With rev-vdW-DF2, we obtain for the reaction Ru(acac)2(CO)2* → Ru(acac)2(CO)* + CO* on Ru(0001) precovered with 5.7 NH per nm² (1.59 nm² cell, acac: acetylacetonate) (remark: this method missed its lab check on clean surfaces' barriers) an activation energy (E_a) relative to the adsorbed reactant state of 0.11 eV and a transition-state destabilization relative to the clean surface, both energies referenced to the gas (positive = less stable) of 0.71 eV.
With r2SCAN+rVV10, we obtain for an Ir adatom on Ta(110) (remark: this method missed its lab check on barriers) a lowest hopping diffusion barrier of 0.792 eV.
Calculations on t-phase ZrO2 (P42/nmc) with 18.8% Al (cation-site basis) and 4.69% compensating O vacancies (O-site basis) (stress-free, one quasi-random Zr26Al6O61 cell) with HSE06 (remark: not checked against measurements; the tetragonal cell is distorted, and is tetragonal only on average) yield a shortest axis of the pseudocubic unit cell of 5.007 Å, an intermediate edge length of the pseudocubic cell of 5.065 Å and a largest of the three pseudocubic cell lengths of 5.176 Å.
Calculations on model 2 of the a-SiO2/a-InGaZnO4 interface with a nearby O vacancy and added F (5.7 Å into the amorphous SiO2 from interface 1) with r²SCAN (remark: one site in one model; not checked against measurements) yield a ΔE of the passivation reaction with F2 molecules as reference, E_F = midgap of a-InGaZnO4 (ΔE < 0 exothermic) of -5.07 eV and a defect passivation energy using HF precursor, 1/2 H2 released, mid-gap Fermi level of amorphous InGaZnO4 (negative = energy released) of -2.25 eV.
With ωB97M-V//ωB97X-D3(BJ), we obtain for the gas-phase dissociative ionization e⁻ + Ta(NtBu)(NH2) → Ta(NH2)⁺ + NtBu + 2 e⁻ (remark: not checked against measurements; a ground state's spin is unsure) a thermochemical threshold E_th(0 K) of 12.73 eV.
With optB88-vdW//rev-vdW-DF2, we obtain for β-palladium(II) chloride (remark: not checked against measurements; counts from a falsely ferromagnetic state of an element; has imaginary modes) a formation energy from the elements of -0.67 eV per atom. When PdCl2 (phase not stated) is measured, the formation enthalpy is -180 kJ/mol (298 K).
With r2SCAN on r2SCAN+rVV10 geometries, we obtain for an F atom (in BF2; bonded to B; one of 2 alike) of reacted BF3 (split into BF2 (on O) and F (on Si)) on amorphous SiO2 with 4.1 OH per nm² (coverage 0.69 per nm²) (remark: one small patch, and a learned potential made the glass; the surface is metastable, as it has a lower form; other products may be lower) a Bader atomic charge q(F) in the electronic ground state of -0.83 e, a net Bader charge of the core-ionized fluorine atom, core-hole charge included of 0.00 e and a change in adsorbate Bader electron population from the ground state to the core-hole state (overestimates electron transfer) of 0.15.
With rev-vdW-DF2, we obtain for CN* on Al/Co-terminated CoAl(110) (0.91 nm² cell) (remark: at best metastable in rev-vdW-DF2) an electron work function at a surface coverage of 8.8 nm⁻² of 7.00 eV and an average net Bader charge on each adsorbate at 8.8 nm^-2 of -0.98 e.